Task: estimate the DFT-LDA result for ordered Ga₃Al₆P₁.₅As₆.₅Si (space group P3, trigonal) (distant dopant pair).
Answer: shortest Si–Si distance 7.557 Å